DFT results

In4AsP3 (P-43m), interstitial Mn, an ordered alloy by r2SCAN+rVV10 -> Bader charge of the Mn atom in charge state +2 0.97 e